DFT results

## Cu2AsF (P-4m2)
PBE results
formation energy: -0.43 eV/atom

## Ba2Hf2O5S (Pmmm), at 12 GPa
PBEsol results
calculated direct gap Eg,dir: 2.042 eV

## WSTe (P-6m2), biaxially strained by -2.4% in the (0001) plane
PBE+D3(BJ) results
E_strain: 19.03 meV atom⁻¹
mean in-plane normal stress in the tension-positive convention: -6.314 GPa

## ScBN2 (R3)
r2SCAN+rVV10 results
calculated electronic band gap: 0.95 eV

## K6Ni2O5 (C2/m)
PBE+U results
formation energy: -1.29 eV/atom

## SnGeC2 (Cm), +0.5% biaxial strain in the (001) plane
PBEsol results
CBM effective mass: 0.19 m₀

## Ga3AlSb4 (Cm)
PBEsol results
remark: doubtful: the gap is so narrow that the bands may be inverted
directionally averaged hole effective mass (harmonic mean): 0.045 m₀

## Hg2ZnTe3 (Imm2), +3% [010] uniaxial strain
PBE results
E_strain: 3.934 meV atom⁻¹
axial stress under uniaxial loading (tensile positive): 1.240 GPa

## YCl (R-3m)
PBE+D3(BJ) results
mass per unit volume: 3.776 g/cm³
average distance from each atom to its closest neighbor: 2.760 Å
lattice parameter a: 3.682 Å
c-axis lattice parameter: 27.95 Å
average nearest-neighbor distance at the 3-coordinate Y site: 2.760 Å

## SnSiO4 (Pmma), pressurized to 4.5 GPa
r2SCAN results
remark: doubtful
directionally averaged hole effective mass (harmonic mean): 1.573 m₀

## ZrSnTe4 (P3m1), keeping the TiSnTe4 lattice
r2SCAN results
density of electronic states g(E) within roughly 0.2 eV on either side of the Fermi level: 0.347 states/eV per atom

## MgZnTe2 (P-4m2), biaxially strained by +2.4% in the (110) plane
HSE06@PBE results
calculated direct gap Eg,dir: 2.080 eV